Simulation summary

Compound & Case & Functional & Remark & Bader atomic charge q(As) in the electronic ground state [e] & Bader charge on core-ionised As, counting the hole's positive charge [e] & max–min spread in initial-state As 3d5/2 chemical shifts among like atoms [eV] \\
\hline
bare GaAs (110) substrate & surface As atom (bonded to 3 Ga, and to Hf of the adsorbate; 0.3 Å below the adsorbate-free surface's top heavy atom; one of 2 alike) beside the adsorbed product of the step Hf(NMe2)4 → Hf(NMe2)3* + NMe2*, coverage = 0.74/nm2 & r²SCAN on r²SCAN+rVV10 geometries & the product may have lower forms & -0.92 & -0.89 & 0.10 \\